a slab model of the tetragonal Hf$_{0.5}$Zr$_{0.5}$O$_2$ (101) surface (P42/nmc, free-standing, 5 cation layers) (indexed using lattice parameters 3.6, 3.6 and 5.2 Å, Hf planes alternating with Zr planes, 2 O-to-NH exchange(s) per 45 Å² on each of the two surfaces) was studied in one-shot HSE06 on r2SCAN+rVV10 orbitals and geometries (remark: not checked against measurements; sensitive to the arrangement of H; the k-mesh can miss a band edge), where its ionization potential (IP) at the face with the higher vacuum level equals 6.07 eV, its ionisation energy on the lower-vacuum-level side equals 6.03 eV, its depth of the conduction band minimum below the higher of the two surface vacuum levels equals 1.32 eV, its lower-vacuum-level-side electron affinity equals 1.28 eV and its computed bandgap (counting any surface states) equals 4.75 eV. a slab model of the tetragonal HfO$_2$ (001) surface (P42/nmc, free-standing, 2 cation layers) (symmetry-restricted bare slab, Miller indices for a 3.6 × 3.6 × 5.2 Å cell) was studied in one-shot HSE06 on r2SCAN+rVV10 orbitals and geometries (remark: not checked against measurements; keeps its phase only while its symmetry is held; the k-mesh can miss a band edge), where its mean ionization potential (IP) of the top and bottom surfaces equals 8.48 eV, its χ (mean of both faces) equals 2.72 eV and its computed bandgap (counting any surface states) equals 5.76 eV. Within one-shot HSE06 on r2SCAN+rVV10 orbitals and geometries, an unsupported 3-cation-layer ZrO$_2$ ($\bar{1}$11) slab cleaved from the monoclinic P21/c phase (O → 2 F substitution, 4 per 44 Å² on each side) (remark: not checked against measurements; the k-mesh can miss a band edge) is found to have a mean ionization potential (IP) of the top and bottom surfaces of 10.66 eV, a χ (mean of both faces) of 4.67 eV and a computed bandgap (counting any surface states) of 6.00 eV. Within one-shot HSE06 on r2SCAN+rVV10 orbitals and geometries, a freestanding (100)-oriented rutile SnO$_2$ (P42/mnm) film 6 cation layers thick (2×1 slab model with a 30 Å² cross section, 2 HF added to each of its two faces) (remark: not checked against measurements; sensitive to the arrangement of H; the k-mesh can miss a band edge) is found to have a mean ionization potential (IP) of the top and bottom surfaces of 9.41 eV. Within one-shot HSE06 on r2SCAN+rVV10 orbitals and geometries, a freestanding (10$\bar{1}$0)-oriented film of wurtzite AlN (P63mc, 6 cation layers thick) (3×2 surface cell, no adsorbates) (remark: not checked against measurements; the k-mesh can miss a band edge) is found to have a mean ionization potential (IP) of the top and bottom surfaces of 6.46 eV, a χ (mean of both faces) of 2.48 eV and a computed bandgap (counting any surface states) of 3.97 eV. Within HSE06 on r2SCAN+rVV10 geometries, an unsupported 5-cation-layer slab model of the (0001) surface of α-Al$_2$O$_3$ (corundum, R$\bar{3}$c) (orientation given in the axes of a 4.8 × 4.8 × 13.0 Å cell, both faces clean) (remark: this method missed its lab check; the k-mesh can miss a band edge) is found to have an IE from the bulk valence band edge (two-face mean) of 7.50 eV. Within one-shot HSE06 on r2SCAN+rVV10 orbitals and geometries, an unsupported 6-cation-layer Hf$_{0.5}$Zr$_{0.5}$O$_2$ ($\bar{1}$11) slab cleaved from the monoclinic P21/c phase (Hf and Zr in alternate planes, bare, doped with 1 Ti for Hf per 44 Å² cell, dopants in the middle layers) (remark: not checked against measurements; the k-mesh can miss a band edge) is found to have an ionization potential (IP) at the face with the higher vacuum level of 7.63 eV, an ionisation energy on the lower-vacuum-level side of 7.54 eV, a depth of the conduction band minimum below the higher of the two surface vacuum levels of 2.85 eV, a lower-vacuum-level-side electron affinity of 2.76 eV and a computed bandgap (counting any surface states) of 4.78 eV. a freestanding (110)-oriented rutile TiO$_2$ (P42/mnm) film 4 cation layers thick (uncovered surfaces) was studied in one-shot HSE06 on r2SCAN+rVV10 orbitals and geometries (remark: not checked against measurements; the k-mesh can miss a band edge), where its mean ionization potential (IP) of the top and bottom surfaces equals 8.40 eV. Within r2SCAN+rVV10, an unsupported (001) nanosheet comprising 6 cationic layers of orthorhombic Pca21-HfO$_2$ (c polar, 52 Å² 1×2 cell, 2 × (OH⁻ on the P+ surface, H⁺ on the P− surface), 1 Mg replacing Hf in the outermost cation layer at P+, 1 oxygen vacancy per cell) (remark: not checked against measurements; sensitive to the arrangement of H; the k-mesh can miss a band edge) is found to have an ionisation energy of the positively polarised face of 6.46 eV, an ionisation potential at the negatively polarised face of 5.62 eV, an electron affinity of the positive polar surface of 2.49 eV, an E$_{ea}$ (negatively polarised face) of 1.65 eV and a computed bandgap (counting any surface states) of 3.97 eV. Within r2SCAN+rVV10, an unsupported (100) nanosheet comprising 6 cationic layers of orthorhombic Pca21-HfO$_2$ (polarization axis c, 1×2 in-plane supercell, no surface passivation, 2 Hf replaced by La plus 1 O vacancy per 51 Å², substitution one cation layer below the outermost) (remark: not checked against measurements; includes a move of the O vacancy to the surface; the k-mesh can miss a band edge) is found to have an ionisation potential of the dopant-side surface of 7.61 eV, an IE (face away from the dopants) of 7.68 eV, a surface electron affinity on the side of the slab closer to the dopants of 3.43 eV, an EA (far face) of 3.50 eV and a computed bandgap (counting any surface states) of 4.18 eV.